At the r2SCAN meta-GGA level, Ti2MoSi2 (C2/m, No. 12) shows a density of 5.593 g/cm³, a mean distance to the nearest neighbour of 2.521 Å, a lattice constant a of 12.34 Å, a lattice constant b of 4.423 Å, a lattice constant c of 2.740 Å and a β of the conventional cell of 100.3 °. Experimentally, MgBr2 (P-3m1) has a density of 3.72 g/cm³ (given as specific gravity). According to r²SCAN+D3(BJ), MgBr2 (magnesium dibromide) (R-3m, No. 166) has a density of 3.858 g/cm³, a mean distance to the nearest neighbour of 2.664 Å, a lattice constant a of 3.819 Å, a lattice constant c of 18.82 Å and a mean distance from the Br site to its 3 nearest neighbours of 2.664 Å. When Mn3Si (Fm-3m) is measured, the density is 6.6 g/cm³ (cubic) and a = 5.726 Å (DO3, powder, X-ray diffraction). At the r2SCAN meta-GGA level, Mn3Si (Fm-3m) shows a density of 7.415 g/cm³, a mean distance to the nearest neighbour of 2.412 Å, a lattice constant a of 5.570 Å and a mean distance from the Mn site to its 8 nearest neighbours of 2.412 Å. At the r2SCAN meta-GGA level, ordered CaMgSn0.5Ge0.5 (Imma, No. 74) shows a density of 3.461 g/cm³, a mean distance to the nearest neighbour of 2.951 Å, a lattice constant a of 6.377 Å, a lattice constant b of 6.408 Å, a lattice constant c of 15.03 Å and a mean distance from Sn to its 9 nearest neighbours of 3.115 Å. At the r2SCAN meta-GGA level, TiV2Ru (F-43m, No. 216) shows a density of 7.539 g/cm³, a mean distance to the nearest neighbour of 2.618 Å, a lattice constant a of 6.046 Å and a mean distance from the Ru site to its 8 nearest neighbours of 2.618 Å. According to r2SCAN meta-GGA, Ca2SrWO6 (C2/m) has a density of 5.298 g/cm³, a mean distance to the nearest neighbour of 2.055 Å, a lattice constant a of 9.886 Å, a lattice constant b of 5.827 Å, a lattice constant c of 5.754 Å and a β of the conventional cell of 122.2 °. According to r²SCAN+D3(BJ), Zr3MoS4Se2Te2 (P1) has a density of 5.245 g/cm³, a mean distance to the nearest neighbour of 2.574 Å, a lattice constant a of 6.794 Å, a lattice constant b of 7.162 Å, a lattice constant c of 7.176 Å and a mean distance from Mo to its 6 nearest neighbours of 2.597 Å. At the DFT (PBEsol) level, ordered ScTe0.5Se1.5 (Cm, No. 8) shows a density of 5.704 g/cm³, a mean distance to the nearest neighbour of 2.661 Å, a mean distance from Te to its 4 nearest neighbours of 2.891 Å and a mean distance from Se to its 4 nearest neighbours of 2.771 Å.